Calculated properties

Al, point defect Cd_Al, 1 in 27
functional: r2SCAN meta-GGA
density of electronic states g(E) within roughly 0.4 eV on either side of the Fermi level: 0.353 states/eV per atom